{"compound": "ordered ZrSiTe0.5Se0.5", "space_group": "P4mm, no. 99", "system": "selenium-site sulfur, dopant: S, 12.5%", "method": "OFR2", "DOS within ~0.4 eV of EF [states/eV per atom]": 0.196}
{"compound": "CaPdZnGa intermetallic", "space_group": "R3m, no. 160", "method": "hybrid DFT (HSE06)", "theoretical VBM–CBM gap [eV]": 0.00}
{"compound": "Sr2PdAg intermetallic", "space_group": "Fm-3m, no. 225", "system": "(110)-oriented surface, d_slab = 7.9 Å", "method": "PET-MAD-S 1.6 (machine-learned potential)", "specific surface energy [J/m^2]": 0.62}
{"compound": "YCo2BGe", "space_group": "I4mm, no. 107", "method": "r²SCAN+rVV10", "atomic volume [Å3/atom]": 13.3}
{"compound": "TiNb3C2N2", "space_group": "R3m, no. 160", "system": "neutral hydrogen in an interstitial position, 32 atoms per supercell, pure elements as reference", "method": "PET-MAD-S 1.6 (machine-learned potential)", "formation energy [eV]": 1.58}
{"compound": "Sc4AuGa3", "space_group": "P4/mmm", "system": "neutral Sc-on-Ga antisite (site 1 of 2), 32-atom cell, from the pure elements", "method": "r²SCAN+rVV10", "remark": "doubtful", "formation energy [eV]": 1.19}
{"compound": "ordered YIr2Ge0.5Si1.5", "space_group": "P-4m2, no. 115", "system": "neutral iridium monovacancy (site 1 of 3), 30 atoms/cell", "method": "r²SCAN+SOC", "DOS within ~0.4 eV of EF [states/eV per atom]": 0.453}
{"compound": "CaZn2GaAl intermetallic", "space_group": "I-4m2, no. 119", "method": "DFT (PBEsol)", "atomic volume [Å3/atom]": 18.5}
{"compound": "Sc5PtPd2 intermetallic", "space_group": "Fmmm, no. 69", "system": "neutral scandium antisite on the platinum site, 32 atoms/cell", "method": "hybrid DFT (HSE06)", "DOS within ~0.4 eV of EF [states/eV per atom]": 0.772}
{"compound": "ZrTi2Sn2Se10 (zirconium titanium tin selenide)", "space_group": "C2/m, no. 12", "system": "freestanding sheet, 2L", "method": "HISS", "EA [eV]": 5.30}
{"compound": "MgZnGa", "space_group": "P-6m2", "system": "(11-20) surface, 8.7 Å film", "method": "r²SCAN+D3(BJ)", "remark": "doubtful", "DOS within ~0.2 eV of EF [states/eV per atom]": 0.382}
{"compound": "Al2B5N7", "space_group": "R3m", "system": "C substituting for N (site 4 of 7), 3.57% C", "method": "DD-RSH-CAM", "remark": "doubtful: the moment doesn't fit the electron count, so bands are partly filled on this k-mesh", "theoretical largest energy gap near the Fermi level [eV]": 3.494, "theoretical HOMO-LUMO energy gap ΔEHL [eV]": 0.000, "total spin magnetic moment of the cell [Bohr magnetons]": 0.555, "largest local magnetic moment (spin contribution) [Bohr magnetons]": 0.082}
{"compound": "InGa3As2Sb2", "space_group": "Pmm2", "method": "DFT-LDA", "DOS within ~0.4 eV of EF [states/eV per atom]": 0.044}
{"compound": "ordered In0.5Ga0.5Se", "space_group": "Pmm2, no. 25", "system": "gallium-site germanium (site 2 of 2), site fraction 1/8", "method": "r²SCAN+D3(BJ)", "theoretical largest energy gap near the Fermi level [eV]": 0.337, "theoretical HOMO-LUMO energy gap ΔEHL [eV]": 0.000}
{"compound": "CoPt2Cu4", "space_group": "Immm", "system": "(010) surface, 3.6 Å film", "method": "EAM (force field)", "specific surface energy [J/m^2]": 2.26}
{"compound": "Mg3La3Pd2In", "space_group": "P-62m", "system": "(10-10) surface, 13.0 Å film", "method": "hybrid DFT (HSE06)", "theoretical VBM–CBM gap [eV]": 0.00}